Calculated properties

formula; space group; method; remark; result
triclinic Y₃AgCuAuTe₆; P1, triclinic; AMSET without the carriers' screening of phonons (r2SCAN's bands fitted to HSE06's, with spin-orbit coupling); -; "AMSET hole drift mobility at T = 900 K 26 cm² V⁻¹ s⁻¹; maximum p-type power factor at 900 K from AMSET 13.2 μW/(cm K²); Seebeck coefficient calculated with AMSET at 900 K and a hole concentration of 10¹⁹ cm⁻³ 344 μV K⁻¹; ZT_max (p-type, T = 900 K, κph assumed) 0.63; AMSET hole mobility along the second-best axis at 900 K 28 cm² V⁻¹ s⁻¹; hole POP scattering rate at 900 K (undoped crystal) 156.7 per ps"
CdGa2GeAs4; I-42m; r²SCAN; -; formation energy -0.3 eV/atom
orthorhombic TlAu₃S₂(011) surface; Ima2, orthorhombic; r²SCAN; may be polar; surface energy σ 0.6 J m⁻²
OsAs4; P21/c; HSE; -; computed Eg^dir 0.86 eV